Calculated properties

1. SiO2/Si3N4, N atom (bonded to 3 Si at 1.69 to 1.78 Å; 2.9 Å from the defect's centre; 6.5 Å into the amorphous Si3N4 from the interface) at an N vacancy (charge -1; 4.6 Å into the amorphous Si3N4 from the interface) in a stack: HSE06 (remark: one small model of the interface) nitrogen partial atomic charge (IAO scheme, ground state) -1.18 e
2. Si3N4 on the polar faces of Al0.25Ga0.75N, N atom (bonded to 1 N at 1.61 Å and 2 Si at 1.69 to 1.78 Å; 0.0 Å from the defect's centre; 3.5 Å into the amorphous Si3N4 from the interface at the metal face (0001) of Al0.25Ga0.75N) at an N dangling bond (backed by two Si) (charge +1; 3.5 Å into the amorphous Si3N4 from the interface at the metal face (0001) of Al0.25Ga0.75N) in a stack: HSE06 (remark: one small model of the interface) nitrogen partial atomic charge (IAO scheme, ground state) -0.79 e
3. Si3N4 on polar-face GaN, N atom (bonded to 2 Si at 1.69 Å with an angle of 133°; 1.6 Å into the amorphous Si3N4 from the interface at the N face (000-1) of GaN) in a stack: HSE06 (remark: one small model of the interface) nitrogen partial atomic charge (IAO scheme, ground state) -1.19 e